| formula | symmetry | system | functional | remark | result |
|---|---|---|---|---|---|
| [TiO(C6H5O)(OH)3]²⁻ dissolved in water | - | square pyramidal, singlet, ligand bound by 1 phenolic O; ligand, in any protonation state: phenolate | ωB97M-V/SMD//B3LYP-D4 with 12 explicit outer waters | - | total IAO charge on the outer water molecules -0.66 e |
| amorphous InGaZnO_x (In/Ga/Zn molar ratio 1/3/2) | - | Zn atom (bonded to 4 O; 2.85 Å from the defect) at an O vacancy holding two H (charge +2; as one H on metal and a hydroxyl; the missing O was bonded to 1 Ga and 3 Zn; nearest metals Zn at 1.8 Å, Zn at 1.9 Å, Ga at 2.2 Å, Zn at 2.9 Å and Ga at 3.3 Å) | r2SCAN | such values missed their lab check; a learned potential made the glass | electric quadrupole interaction constant C_Q(⁶⁷Zn) 35.1 MHz; electric field gradient asymmetry parameter 0.83 |
| diamond-cubic Ge | Fd-3m | Sn on Ge's site next to interstitial F, at the measured lattice, charge +1, atom: Sn with 1 F at 2.08 Å and 3 Ge at 2.55 to 2.57 Å, part of the defect | r2SCAN | - | Sn Bader charge q (ground state) 0.67 e |
| zinc telluride | - | H_i defect, N↑ − N↓ equivalent to 1 μB at q = 0 and 0 μB at q = -1 | HISS | one charge is never the lowest (negative U); one vibration describes it poorly; from an extrapolated curve; such values missed their lab check | mean number of phonons emitted (Huang–Rhys factor) on relaxing in charge state 0 from the charge -1 geometry 69 |
| Hf0.5Zr0.5O2:Sc,W (6.25 and 3.12 cat%, respectively) in the monoclinic P21/c phase | - | zero pressure, one Zr15Hf14Sc2WO64 SQS | HSE06 on r2SCAN+rVV10 geometries | not checked against measurements | energy above the polar orthorhombic phase (Pca2_1) -63.3 meV per formula unit |
| hydroxylated α-cristobalite SiO2(101) (single silanols, 4.9 OH/nm²) | - | gain peak (mostly the O-H stretch of hydrogen-bonded OH bonded to Si; the highest in wavenumber of 3 such) in the infrared difference spectrum (after less before, reacting groups only, field normal to the surface, 20 cm-1 line width) of the step O-H* + Si(nPr)(OMe)3 → O-Si(OMe)3* + C3H8, cell area 1.6 nm² | r2SCAN+rVV10 | not checked against measurements; the product may have lower forms | gain in integrated IR intensity per cell, taken as that of one line of matching height 11 km/mol |
| TiCl4* → TiCl3* + Cl* on H-precovered, Al-terminated Al3Ti(110) (17.1 H/nm²) | - | surface cell area 1.4 nm² | rev-vdW-DF2 | this method missed its lab check on clean surfaces' barriers; an adsorbed state may be short-lived; the search may have missed a lower arrangement of the layer | activation energy from the adsorbed reactant 0.10 eV |
| tungsten (110) (clean starting surface, added hydrogen coverage 7.1 nm⁻²) | - | recoil ejection of H from the surface, hydrogen at the very top of the slab, attached through 3 H–W bonds, recoiling perpendicularly outward, 0 K, 0.85 nm² cell | RPBE on r2SCAN geometries | the same calculation in r2SCAN missed its lab check on differences between elements' cohesive energies | rigid dissociation energy for loss of neutral H (no atoms relaxed) 2.85 eV |
| elementary step Rh(cyclo[CCHCHCHCH])(CO)2(ads) → Rh(CO)2(ads) + cyclo[CCHCHCHCH](ads) on the Rh(100) surface | - | - | harmonic transition-state theory on RPBE//rev-vdW-DF2 | - | log₁₀(k_−1/s⁻¹), reverse step, per site with θ = 1 for each reacting adsorbate, T = 300 °C 10.7 |
| pristine rutile TiO2(110) | - | surface Ti atom (bonded to 4 O, and to 2 F of the adsorbate; 1.2 Å below the adsorbate-free surface's top heavy atom; Ti-O 1.78 to 2.08 Å, Ti-adsorbate F 1.98 to 2.06 Å) beside reacted MoF6 (split into F4MoO (with O from the slab, on O and Ti) and 2 × F (on Ti)), surface coverage 0.87 nm⁻² | PBEsol ΔSCF on r2SCAN+rVV10 geometries | its lab check passed, but had no case like this; other products may be lower; less sure for a transition metal in a compound | ΔBE(Ti 2p3/2) vs. the substrate peak -0.04 eV |
| reaction Al(N(CH3)2)2I* → Al(N(CH3)2)2* + I* on Al/Cu-terminated θ-CuAl2(101) | - | - | optB88-vdW//rev-vdW-DF2 | this method puts whole depositions too far uphill | reaction energy E_rxn, non-interacting separate adsorbates 0.35 eV |
| bare AlN(10-10) | - | ordered monolayer of the phosphonic acid C11H26NO3P (R-PO(OH)2 → RPO3H* + H*, R = 11-aminoundecyl, H* on a surface anion), 3.24 molecules per nm², 1 per cell | optB88-vdW on rev-vdW-DF2 geometries | this kind of calculation missed its lab check; such changes were mostly too negative; protons moved, so the layer isn't quite the equation's product | surface-dipole contribution to the work function change on coating (vacuum-level step, no band bending) 0.04 eV |
| the gas-phase dissociative ionization e⁻ + As(NEtMe)2(OH) → As(NEtMe)2⁺ + OH + 2 e⁻ | - | - | B2GP-PLYP-D3(BJ)//ωB97X-D3(BJ) | not checked against measurements | minimum energy thermochemically required for the reaction at 0 K 9.21 eV |
| hydrogen interstitial (H_i) in amorphous In-W oxide with In:W = 14:1 | - | averaged across samples | DD-PBE0 | a learned potential made the glass; not checked against measurements; single trapped electrons weren't searched, and may be lower in hybrids | charge transition level ε(+1/-1) below the CBM using the lowest-energy site of each charge state (-1 state restricted to the hydride) -0.92 eV |
| bare Pd(111) | - | reaction WF6 → WF5* + F* (dissociative adsorption), 1.05 nm² cell | r2SCAN+rVV10 | not checked against measurements; r2SCAN+rVV10's magnetism here may be an artefact | pre-reaction adsorption energy, negative when bound -0.57 eV; reaction energy ΔE, separated reactants → product 0.14 eV; energy change from the separated reactants to the product, at the best site located 0.05 eV |
| C vacancy near the interface of SiO2 on the (1-100) face of 4H-SiC | - | 4H-SiC region, 2.0 Å from interface no. 1, 4 Si in the site's first coordination shell | HSE06 | one site in one model; a metastable level; this method missed its lab check | trap energy E_T − E_V for the -1/-2 transition, with respect to the a-SiO2 valence band 5.03 eV; conduction band minimum of amorphous SiO2 minus the (-1/-2) charge transition level 2.44 eV |